Simulation summary

According to PBE, orthorhombic Al2SiO5 (Cmcm) (remark: doubtful: it includes the strain energy of another functional's geometry) has an energy difference ΔE with respect to the P-1 phase of 85.39 meV atom⁻¹.